Calculated properties

RbLiZrF6 (P312) was studied in DFT-HSE06, where its theoretical smallest direct gap equals 9.458 eV, its shear modulus (Hill average) equals 10.98 GPa, its Young's modulus (Hill average) equals 28.57 GPa, its elastic constant C11 equals 45.12 GPa, its elastic constant C12 equals 20.43 GPa and its elastic constant C13 equals 13.89 GPa.